DFT (r2SCAN) run on tin(IV) oxide, (100) film, around 12 Å in thickness finished: ionization potential = 8.48 eV
DFT (LDA) run on gallium aluminum antimonide (GaAlSb₂) in Cm, (010)-oriented surface, 4.4 Å slab finished: ionization potential = 5.06 eV
DFT (LDA) run on scandium trichloride in R3̄, sheet, 2L finished: ionization potential = 8.22 eV
DFT-PBE run on scandium aluminum antimonide (ScAlSb₂) in R3m, (112̄0)-oriented surface, 8.9 Å slab (remark: doubtful: the cells may differ in a second way, such as a distortion that only some of them made, so their differences needn't come from the stated change) finished: ionization potential = 4.99 eV